Calculated properties

compound	theory	remark	BDE at 0 K [eV]
gas-phase dissociation Si(SiMe3)Cl2 → Si(SiMe3)Cl + Cl	PBE0-D3(BJ)//ωB97X-D3(BJ)	not checked against measurements	3.92
gas-phase F3NO fragmenting into NF3 and atomic oxygen	PBE0-D3(BJ)//ωB97X-D3(BJ)	not checked against measurements	3.07
gas-phase ZnCl2(PH3) fragmenting into ZnCl(PH3) and atomic chlorine	r²SCAN-D4//ωB97X-D3(BJ)	not checked against measurements	4.50
gas-phase TaHCl fragmenting into TaH and atomic chlorine	B2GP-PLYP-D3(BJ)//ωB97X-D3(BJ)	not checked against measurements; includes a large, rough spin-orbit shift; a ground state's spin is unsure	4.82